First-principles data

gaseous BBr3, name: boron tribromide by binary-encounter-Bethe (BEB) theory on Hartree-Fock orbitals with an ωB97M-V threshold (remark: not checked against measurements) → Maxwellian electron-impact ionization rate coefficient at Te = 2 eV 2.9e-16 m³/s, Maxwellian electron-impact ionization rate coefficient at Te = 3 eV 2.7e-15 m³/s, Maxwellian electron-impact ionization rate coefficient at Te = 5 eV 1.9e-14 m³/s, Maxwellian electron-impact ionization rate coefficient at Te = 10 eV 9.7e-14 m³/s
gaseous XeF4, name: xenon tetrafluoride by binary-encounter-Bethe (BEB) theory on Hartree-Fock orbitals with an ωB97M-V threshold (remark: not checked against measurements) → Maxwellian electron-impact ionization rate coefficient at Te = 2 eV 1.6e-17 m³/s, Maxwellian electron-impact ionization rate coefficient at Te = 3 eV 2.6e-16 m³/s, Maxwellian electron-impact ionization rate coefficient at Te = 5 eV 3.1e-15 m³/s, Maxwellian electron-impact ionization rate coefficient at Te = 10 eV 2.7e-14 m³/s
gaseous Hf(NHMe)(OMe)3, name: trimethoxo(methylamido)hafnium by binary-encounter-Bethe (BEB) theory on Hartree-Fock orbitals with an ωB97M-V threshold (remark: not checked against measurements; Hartree-Fock's electronic state may differ from DFT's) → Maxwellian electron-impact ionization rate coefficient at Te = 2 eV 5.3e-16 m³/s, Maxwellian electron-impact ionization rate coefficient at Te = 3 eV 3.9e-15 m³/s, Maxwellian electron-impact ionization rate coefficient at Te = 5 eV 2.5e-14 m³/s, Maxwellian electron-impact ionization rate coefficient at Te = 10 eV 1.4e-13 m³/s
gaseous Rh(hfac)(CO)2, name: dicarbonyl(hexafluoroacetylacetonato)rhodium by binary-encounter-Bethe (BEB) theory on Hartree-Fock orbitals with an ωB97M-V threshold (remark: not checked against measurements; Hartree-Fock's electronic state may differ from DFT's) → Maxwellian electron-impact ionization rate coefficient at Te = 2 eV 3e-16 m³/s, Maxwellian electron-impact ionization rate coefficient at Te = 3 eV 2.4e-15 m³/s, Maxwellian electron-impact ionization rate coefficient at Te = 5 eV 1.8e-14 m³/s, Maxwellian electron-impact ionization rate coefficient at Te = 10 eV 1.1e-13 m³/s
gaseous SbF, name: antimony monofluoride by binary-encounter-Bethe (BEB) theory on Hartree-Fock orbitals with an ωB97M-V threshold (remark: not checked against measurements) → Maxwellian electron-impact ionization rate coefficient at Te = 2 eV 4.4e-16 m³/s, Maxwellian electron-impact ionization rate coefficient at Te = 3 eV 2.5e-15 m³/s, Maxwellian electron-impact ionization rate coefficient at Te = 5 eV 1.2e-14 m³/s, Maxwellian electron-impact ionization rate coefficient at Te = 10 eV 4.8e-14 m³/s
gaseous RuF3, name: ruthenium trifluoride by binary-encounter-Bethe (BEB) theory on Hartree-Fock orbitals with an ωB97M-V threshold (remark: not checked against measurements; Hartree-Fock's electronic state may differ from DFT's) → Maxwellian electron-impact ionization rate coefficient at Te = 2 eV 2.5e-17 m³/s, Maxwellian electron-impact ionization rate coefficient at Te = 3 eV 3.4e-16 m³/s, Maxwellian electron-impact ionization rate coefficient at Te = 5 eV 3.6e-15 m³/s, Maxwellian electron-impact ionization rate coefficient at Te = 10 eV 2.8e-14 m³/s
gaseous Ir(MeCp), name: (methylcyclopentadienyl)iridium by binary-encounter-Bethe (BEB) theory on Hartree-Fock orbitals with an ωB97M-V threshold (remark: not checked against measurements; Hartree-Fock's electronic state may differ from DFT's) → Maxwellian electron-impact ionization rate coefficient at Te = 2 eV 1.6e-15 m³/s, Maxwellian electron-impact ionization rate coefficient at Te = 3 eV 8.2e-15 m³/s, Maxwellian electron-impact ionization rate coefficient at Te = 5 eV 3.8e-14 m³/s, Maxwellian electron-impact ionization rate coefficient at Te = 10 eV 1.6e-13 m³/s
gaseous NiHCl, name: chlorohydridonickel by binary-encounter-Bethe (BEB) theory on Hartree-Fock orbitals with an ωB97M-V threshold (remark: not checked against measurements; Hartree-Fock's electronic state may differ from DFT's) → Maxwellian electron-impact ionization rate coefficient at Te = 2 eV 1.3e-16 m³/s, Maxwellian electron-impact ionization rate coefficient at Te = 3 eV 1.3e-15 m³/s, Maxwellian electron-impact ionization rate coefficient at Te = 5 eV 9e-15 m³/s, Maxwellian electron-impact ionization rate coefficient at Te = 10 eV 4.7e-14 m³/s
gaseous GeH2(NMe2)2, name: bis(dimethylamino)germane by binary-encounter-Bethe (BEB) theory on Hartree-Fock orbitals with an ωB97M-V threshold (remark: not checked against measurements) → Maxwellian electron-impact ionization rate coefficient at Te = 2 eV 6e-16 m³/s, Maxwellian electron-impact ionization rate coefficient at Te = 3 eV 4.1e-15 m³/s, Maxwellian electron-impact ionization rate coefficient at Te = 5 eV 2.5e-14 m³/s, Maxwellian electron-impact ionization rate coefficient at Te = 10 eV 1.3e-13 m³/s
gaseous Mn(OH)2, name: dihydroxomanganese by binary-encounter-Bethe (BEB) theory on Hartree-Fock orbitals with an ωB97M-V threshold (remark: not checked against measurements; Hartree-Fock's electronic state may differ from DFT's) → Maxwellian electron-impact ionization rate coefficient at Te = 2 eV 9.8e-17 m³/s, Maxwellian electron-impact ionization rate coefficient at Te = 3 eV 9.4e-16 m³/s, Maxwellian electron-impact ionization rate coefficient at Te = 5 eV 7e-15 m³/s, Maxwellian electron-impact ionization rate coefficient at Te = 10 eV 4e-14 m³/s
gaseous IrMe(CO)4, name: tetracarbonyl(methyl)iridium by binary-encounter-Bethe (BEB) theory on Hartree-Fock orbitals with an ωB97M-V threshold (remark: not checked against measurements; Hartree-Fock's electronic state may differ from DFT's) → Maxwellian electron-impact ionization rate coefficient at Te = 2 eV 4.9e-16 m³/s, Maxwellian electron-impact ionization rate coefficient at Te = 3 eV 3.4e-15 m³/s, Maxwellian electron-impact ionization rate coefficient at Te = 5 eV 2.1e-14 m³/s, Maxwellian electron-impact ionization rate coefficient at Te = 10 eV 1.1e-13 m³/s
gaseous Zr(SiH3)(OMe)3, name: trimethoxo(silyl)zirconium by binary-encounter-Bethe (BEB) theory on Hartree-Fock orbitals with an ωB97M-V threshold (remark: not checked against measurements; Hartree-Fock's electronic state may differ from DFT's) → Maxwellian electron-impact ionization rate coefficient at Te = 2 eV 6.5e-16 m³/s, Maxwellian electron-impact ionization rate coefficient at Te = 3 eV 4.6e-15 m³/s, Maxwellian electron-impact ionization rate coefficient at Te = 5 eV 2.8e-14 m³/s, Maxwellian electron-impact ionization rate coefficient at Te = 10 eV 1.4e-13 m³/s
gaseous GeHI, name: iodogermylene by binary-encounter-Bethe (BEB) theory on Hartree-Fock orbitals with an ωB97M-V threshold (remark: not checked against measurements) → Maxwellian electron-impact ionization rate coefficient at Te = 2 eV 6.4e-16 m³/s, Maxwellian electron-impact ionization rate coefficient at Te = 3 eV 4.3e-15 m³/s, Maxwellian electron-impact ionization rate coefficient at Te = 5 eV 2.3e-14 m³/s, Maxwellian electron-impact ionization rate coefficient at Te = 10 eV 9.4e-14 m³/s
gaseous Ru(Me-amd)2, name: bis(N,N'-dimethylacetamidinato)ruthenium by binary-encounter-Bethe (BEB) theory on Hartree-Fock orbitals with an ωB97M-V threshold (remark: not checked against measurements; Hartree-Fock's electronic state may differ from DFT's) → Maxwellian electron-impact ionization rate coefficient at Te = 2 eV 1.8e-15 m³/s, Maxwellian electron-impact ionization rate coefficient at Te = 3 eV 9.9e-15 m³/s, Maxwellian electron-impact ionization rate coefficient at Te = 5 eV 5.1e-14 m³/s, Maxwellian electron-impact ionization rate coefficient at Te = 10 eV 2.4e-13 m³/s
gaseous Cu(dmap)2, name: bis(1-dimethylamino-2-propoxo)copper by binary-encounter-Bethe (BEB) theory on Hartree-Fock orbitals with an ωB97M-V threshold (remark: not checked against measurements; its ionization threshold is unsure; Hartree-Fock's electronic state may differ from DFT's) → Maxwellian electron-impact ionization rate coefficient at Te = 2 eV 6.6e-16 m³/s, Maxwellian electron-impact ionization rate coefficient at Te = 3 eV 5.3e-15 m³/s, Maxwellian electron-impact ionization rate coefficient at Te = 5 eV 3.7e-14 m³/s, Maxwellian electron-impact ionization rate coefficient at Te = 10 eV 2.1e-13 m³/s
gaseous AsCl2Br, name: bromodichloroarsine by binary-encounter-Bethe (BEB) theory on Hartree-Fock orbitals with an ωB97M-V threshold (remark: not checked against measurements) → Maxwellian electron-impact ionization rate coefficient at Te = 2 eV 2.7e-16 m³/s, Maxwellian electron-impact ionization rate coefficient at Te = 3 eV 2.5e-15 m³/s, Maxwellian electron-impact ionization rate coefficient at Te = 5 eV 1.8e-14 m³/s, Maxwellian electron-impact ionization rate coefficient at Te = 10 eV 9.5e-14 m³/s
gaseous HfF(OH)3, name: fluorotrihydroxohafnium by binary-encounter-Bethe (BEB) theory on Hartree-Fock orbitals with an ωB97M-V threshold (remark: not checked against measurements; Hartree-Fock's electronic state may differ from DFT's) → Maxwellian electron-impact ionization rate coefficient at Te = 2 eV 6.8e-17 m³/s, Maxwellian electron-impact ionization rate coefficient at Te = 3 eV 8.2e-16 m³/s, Maxwellian electron-impact ionization rate coefficient at Te = 5 eV 7.4e-15 m³/s, Maxwellian electron-impact ionization rate coefficient at Te = 10 eV 4.9e-14 m³/s
gaseous MoCl5(NCO), name: pentachloro(isocyanato)molybdenum by binary-encounter-Bethe (BEB) theory on Hartree-Fock orbitals with an ωB97M-V threshold (remark: not checked against measurements; Hartree-Fock's electronic state may differ from DFT's) → Maxwellian electron-impact ionization rate coefficient at Te = 2 eV 3e-16 m³/s, Maxwellian electron-impact ionization rate coefficient at Te = 3 eV 3.1e-15 m³/s, Maxwellian electron-impact ionization rate coefficient at Te = 5 eV 2.4e-14 m³/s, Maxwellian electron-impact ionization rate coefficient at Te = 10 eV 1.4e-13 m³/s
gaseous CH2FBr, name: bromofluoromethane by binary-encounter-Bethe (BEB) theory on Hartree-Fock orbitals with an ωB97M-V threshold (remark: not checked against measurements) → Maxwellian electron-impact ionization rate coefficient at Te = 2 eV 1.5e-16 m³/s, Maxwellian electron-impact ionization rate coefficient at Te = 3 eV 1.3e-15 m³/s, Maxwellian electron-impact ionization rate coefficient at Te = 5 eV 8.9e-15 m³/s, Maxwellian electron-impact ionization rate coefficient at Te = 10 eV 4.7e-14 m³/s
gaseous BH2(NH2), name: aminoborane by binary-encounter-Bethe (BEB) theory on Hartree-Fock orbitals with an ωB97M-V threshold (remark: not checked against measurements) → Maxwellian electron-impact ionization rate coefficient at Te = 2 eV 7.4e-17 m³/s, Maxwellian electron-impact ionization rate coefficient at Te = 3 eV 7.5e-16 m³/s, Maxwellian electron-impact ionization rate coefficient at Te = 5 eV 5.7e-15 m³/s, Maxwellian electron-impact ionization rate coefficient at Te = 10 eV 3.3e-14 m³/s
gaseous SO2, name: sulfur dioxide by binary-encounter-Bethe (BEB) theory on Hartree-Fock orbitals with an ωB97M-V threshold (remark: not checked against measurements) → Maxwellian electron-impact ionization rate coefficient at Te = 2 eV 2.7e-17 m³/s, Maxwellian electron-impact ionization rate coefficient at Te = 3 eV 3.5e-16 m³/s, Maxwellian electron-impact ionization rate coefficient at Te = 5 eV 3.4e-15 m³/s, Maxwellian electron-impact ionization rate coefficient at Te = 10 eV 2.4e-14 m³/s
gaseous SeO2, name: selenium dioxide by binary-encounter-Bethe (BEB) theory on Hartree-Fock orbitals with an ωB97M-V threshold (remark: not checked against measurements) → Maxwellian electron-impact ionization rate coefficient at Te = 2 eV 6e-17 m³/s, Maxwellian electron-impact ionization rate coefficient at Te = 3 eV 6.5e-16 m³/s, Maxwellian electron-impact ionization rate coefficient at Te = 5 eV 5.3e-15 m³/s, Maxwellian electron-impact ionization rate coefficient at Te = 10 eV 3.3e-14 m³/s
gaseous W(C6H6), name: (benzene)tungsten by binary-encounter-Bethe (BEB) theory on Hartree-Fock orbitals with an ωB97M-V threshold (remark: not checked against measurements; Hartree-Fock's electronic state may differ from DFT's; a ground state's spin is unsure) → Maxwellian electron-impact ionization rate coefficient at Te = 2 eV 3.2e-15 m³/s, Maxwellian electron-impact ionization rate coefficient at Te = 3 eV 1.3e-14 m³/s, Maxwellian electron-impact ionization rate coefficient at Te = 5 eV 5.1e-14 m³/s, Maxwellian electron-impact ionization rate coefficient at Te = 10 eV 1.8e-13 m³/s
gaseous SrMe, name: methylstrontium by binary-encounter-Bethe (BEB) theory on Hartree-Fock orbitals with an ωB97M-V threshold (remark: not checked against measurements) → Maxwellian electron-impact ionization rate coefficient at Te = 2 eV 5.4e-15 m³/s, Maxwellian electron-impact ionization rate coefficient at Te = 3 eV 1.7e-14 m³/s, Maxwellian electron-impact ionization rate coefficient at Te = 5 eV 5e-14 m³/s, Maxwellian electron-impact ionization rate coefficient at Te = 10 eV 1.3e-13 m³/s
gaseous GeHFCl, name: chlorofluorogermyl radical by binary-encounter-Bethe (BEB) theory on Hartree-Fock orbitals with an ωB97M-V threshold (remark: not checked against measurements) → Maxwellian electron-impact ionization rate coefficient at Te = 2 eV 1.4e-16 m³/s, Maxwellian electron-impact ionization rate coefficient at Te = 3 eV 1.2e-15 m³/s, Maxwellian electron-impact ionization rate coefficient at Te = 5 eV 8.5e-15 m³/s, Maxwellian electron-impact ionization rate coefficient at Te = 10 eV 4.7e-14 m³/s
gaseous NbO(NH2)3, name: triamidooxoniobium by binary-encounter-Bethe (BEB) theory on Hartree-Fock orbitals with an ωB97M-V threshold (remark: not checked against measurements; Hartree-Fock's electronic state may differ from DFT's; a structure keeps a stray imaginary mode) → Maxwellian electron-impact ionization rate coefficient at Te = 2 eV 3.1e-16 m³/s, Maxwellian electron-impact ionization rate coefficient at Te = 3 eV 2.4e-15 m³/s, Maxwellian electron-impact ionization rate coefficient at Te = 5 eV 1.6e-14 m³/s, Maxwellian electron-impact ionization rate coefficient at Te = 10 eV 8.4e-14 m³/s
gaseous MnCl3, name: manganese trichloride by binary-encounter-Bethe (BEB) theory on Hartree-Fock orbitals with an ωB97M-V threshold (remark: not checked against measurements; its ionization threshold is unsure; Hartree-Fock's electronic state may differ from DFT's) → Maxwellian electron-impact ionization rate coefficient at Te = 2 eV 1.4e-16 m³/s, Maxwellian electron-impact ionization rate coefficient at Te = 3 eV 1.6e-15 m³/s, Maxwellian electron-impact ionization rate coefficient at Te = 5 eV 1.3e-14 m³/s, Maxwellian electron-impact ionization rate coefficient at Te = 10 eV 7.5e-14 m³/s
gaseous Mo(C2H4)(CO)3, name: tricarbonyl(ethylene)molybdenum by binary-encounter-Bethe (BEB) theory on Hartree-Fock orbitals with an ωB97M-V threshold (remark: not checked against measurements; Hartree-Fock's electronic state may differ from DFT's) → Maxwellian electron-impact ionization rate coefficient at Te = 2 eV 9.8e-16 m³/s, Maxwellian electron-impact ionization rate coefficient at Te = 3 eV 5.5e-15 m³/s, Maxwellian electron-impact ionization rate coefficient at Te = 5 eV 2.8e-14 m³/s, Maxwellian electron-impact ionization rate coefficient at Te = 10 eV 1.3e-13 m³/s
gaseous LaF, name: lanthanum monofluoride by binary-encounter-Bethe (BEB) theory on Hartree-Fock orbitals with an ωB97M-V threshold (remark: not checked against measurements; its ionization threshold is unsure; Hartree-Fock's electronic state may differ from DFT's; spin-contaminated) → Maxwellian electron-impact ionization rate coefficient at Te = 2 eV 5e-15 m³/s, Maxwellian electron-impact ionization rate coefficient at Te = 3 eV 1.6e-14 m³/s, Maxwellian electron-impact ionization rate coefficient at Te = 5 eV 4.6e-14 m³/s, Maxwellian electron-impact ionization rate coefficient at Te = 10 eV 1.2e-13 m³/s
gaseous Mo(PF3)4, name: tetrakis(trifluorophosphine)molybdenum by binary-encounter-Bethe (BEB) theory on Hartree-Fock orbitals with an ωB97M-V threshold (remark: not checked against measurements; Hartree-Fock's electronic state may differ from DFT's) → Maxwellian electron-impact ionization rate coefficient at Te = 2 eV 5.5e-16 m³/s, Maxwellian electron-impact ionization rate coefficient at Te = 3 eV 3.6e-15 m³/s, Maxwellian electron-impact ionization rate coefficient at Te = 5 eV 2.2e-14 m³/s, Maxwellian electron-impact ionization rate coefficient at Te = 10 eV 1.2e-13 m³/s
gaseous GaMe2(hfac), name: (hexafluoroacetylacetonato)dimethylgallium by binary-encounter-Bethe (BEB) theory on Hartree-Fock orbitals with an ωB97M-V threshold (remark: not checked against measurements) → Maxwellian electron-impact ionization rate coefficient at Te = 2 eV 2.3e-16 m³/s, Maxwellian electron-impact ionization rate coefficient at Te = 3 eV 2.1e-15 m³/s, Maxwellian electron-impact ionization rate coefficient at Te = 5 eV 1.7e-14 m³/s, Maxwellian electron-impact ionization rate coefficient at Te = 10 eV 1.1e-13 m³/s
gaseous ZrCpBr3, name: tribromo(cyclopentadienyl)zirconium by binary-encounter-Bethe (BEB) theory on Hartree-Fock orbitals with an ωB97M-V threshold (remark: not checked against measurements; Hartree-Fock's electronic state may differ from DFT's) → Maxwellian electron-impact ionization rate coefficient at Te = 2 eV 7.4e-16 m³/s, Maxwellian electron-impact ionization rate coefficient at Te = 3 eV 6e-15 m³/s, Maxwellian electron-impact ionization rate coefficient at Te = 5 eV 3.8e-14 m³/s, Maxwellian electron-impact ionization rate coefficient at Te = 10 eV 1.9e-13 m³/s